At the r²SCAN level, orthorhombic Sc5TiNi6 (No. 71) shows an absorption of a small sphere in water (400 to 700 nm) of 18 μm²/μm³ and an absorption of a small sphere in water (700 to 1350 nm) of 9.0 μm²/μm³.